r2SCAN+rVV10 on rescaled rev-vdW-DF2 geometries predicts that Si-terminated C54-TiSi2(111) with one Ti atom 1.0 Å below the surface replaced by S (shortest axis a, longest axis c, sulfur relaxes out of the lattice site) (remark: the same calculation in rev-vdW-DF2 missed its lab check on pure metals; the clean surface is partly reconstructed; metastable, as the impurity lies lower away from the site) has a S_Ti defect formation energy with chemical potentials from gas-phase H2S minus H2 for S and the elemental solid for Ti of 1.48 eV and a ΔE_seg (this site minus the equivalent site at 4.7 Å depth) of -2.69 eV.